Simulation summary

fluorite-type PtSn2, under biaxial strain of +1.5% in the (111) plane, other dimensions fixed by DFT-HSE06 => calculated E_g 0.00 eV
Li10SnP2S12 in #105 by DFT-HSE06 => calculated E_g 3.12 eV
Sr2PdAuIn4 in #38 by vdW-DF3-opt1 => calculated E_g 0.00 eV
In3AlNAs3 in P3m1, +2.4% biaxial strain in the (0001) plane by DFT-PBEsol => calculated E_g 0.00 eV
BaPbAl4S8 in P422, +3% biaxial strain in the (100) plane, other dimensions held by MS1 => calculated E_g 3.34 eV
PtTeSe in #164 by MN15-L => calculated E_g 0.00 eV
C18H8B2N4O4 in #2, external pressure of 3 GPa by HSE06+D3(BJ) => calculated E_g 0.98 eV
CrOCl, freestanding sheet, uniaxial strain of -1% in the sheet plane, transverse to the shortest primitive vector by DFT-HSE06 => calculated E_g 3.37 eV
Cd3Zn5S4Se4 in #156 by GLLB-SC => calculated E_g 1.68 eV
anti-CdCl2-type Y2C, +5.4% [0001]/[11-20] shear strain by DFT (LDA) => calculated E_g 0.00 eV; vs experimental value: unstrained Y2C (R-3m): band gap 0 eV (metallic, no gap)
Ir3Au5 in #123 by DFT-HSE06 => calculated E_g 0.00 eV
Cu2HPS4 in #1 by DFT-r2SCAN => calculated E_g 1.57 eV
Fe2CoNiB4 in Pm, Amm2 order by TM => calculated E_g 0.00 eV
Ba3CaHf2Se8 in P-3m1 by evGW0@r2SCAN => calculated E_g 3.26 eV
Mg3Se2Te in #156 by DFT-PBEsol => calculated E_g 1.54 eV
MnTe in #216, under biaxial strain of +0.75% in the (111) plane by DFT-HSE06 (remark: doubtful) => calculated E_g 1.23 eV; vs experimental value: MnTe (zincblende, F-43m): band gap 3.2 eV (film, s-p bandgap, MBE epilayer, optical reflectance)